With rev-vdW-DF2 on r2SCAN+rVV10 geometries, we obtain for one HF molecule in hydrogenated amorphous silicon carbide (SiC:H) with 42% H (modelled as Si40C44H60) (at one cell's lowest site, centred 2.23 Å from the nearest atom of the undisturbed glass, closest contact H to H 1.45 Å) (remark: not checked against measurements; the glass is a bond-switching model) a ΔE_sol (free gas → dissolved state, negative if exothermic) of -0.38 eV.

With r2SCAN meta-GGA, we obtain for the V_Ta–C complex in TaN [P6̄m2] (C next to 1 N, host N displaced off the lattice sites, including the vacancy's formation, C taken from diamond, removed Ta referred to the pure element) (remark: not checked against measurements) a solution energy without ZPE correction of 6.67 eV.

With RPBE on r2SCAN geometries, we obtain for an V atom dissolved interstitially in amorphous Ta₄N₅ (relaxed from the largest voids, mean over sites) (remark: not checked against measurements; a learned potential made the glass; the glass settled further at some sites) a dissolution energy relative to bulk V of 0.02 eV.

Calculations on substitutional Ru on the Ni site in NiAl [Pm3̄m] (rich limits set by the pure elements or spontaneous vacancies, ignoring other compounds) with optB86b-vdW on r2SCAN geometries (remark: not checked against measurements) yield a solution energy of Ru under Ni-rich conditions, relative to bulk Ru of 0.08 eV and a solution energy of Ru under Al-rich conditions, relative to bulk Ru of -0.99 eV.

With r2SCAN meta-GGA, we obtain for W on Al's site in Al3Sc [Pm-3m] (remark: not checked against measurements) a W impurity formation energy, referenced to bulk W and bulk Al of 1.32 eV.

Calculations on an extra Na atom in hydrogenated amorphous silicon, with 10% H (charge +1, Fermi level at mid-gap, mean over cells' lowest sites) with DD-PBE0 on r2SCAN geometries (remark: not checked against measurements; a learned potential made the glass; the glass settled further in some cells) yield a dissolution energy with respect to a free Na atom of -1.88 eV.

With r2SCAN on r2SCAN+rVV10 geometries, we obtain for one HCl molecule in amorphous silicon oxycarbide with 9% C and no H (modelled as Si42C10O64) (at one cell's lowest site, centred 3.29 Å from the nearest atom of the undisturbed glass, closest contact H to O 2.17 Å) (remark: not checked against measurements; the glass is a bond-switching model; for the intact gas, which may also react with the glass) a ΔE_sol (free gas → dissolved state, negative if exothermic) of -0.25 eV.

Calculations on a single interstitial Ta atom in a-W₂N (relaxed from the largest voids, mean over sites) with RPBE on r2SCAN geometries (remark: not checked against measurements; a learned potential made the glass; the glass settled further at some sites) yield a dissolution energy relative to bulk Ta of -0.32 eV.